{"formula": "wurtzite AlN", "sg": "P63mc", "case": "Mo on Al's site, charge -1, spin 2, about C1 symmetry, nucleus: Al with 4 N at 1.82 to 1.91 Å, 3.11 Å from the atom with the most spin", "xc": "PBEsol on HSE06 geometries", "quadrupole coupling eQVzz/h of ²⁷Al [MHz]": -4.73, "net spin on the atom (in its Voronoi cell) [electrons]": 0.057}
{"formula": "corundum (alumina)", "case": "osmium substituting for aluminum, charge +2, spin 3/2, about C3 symmetry, nucleus: Al with 6 O at 1.84 to 1.98 Å, 3.52 Å from the atom with the most spin, mean of 3 alike", "xc": "PBEsol on HSE06 geometries", "remark": "the sign means little, as η is near 1", "quadrupole coupling eQVzz/h of ²⁷Al [MHz]": 2.33}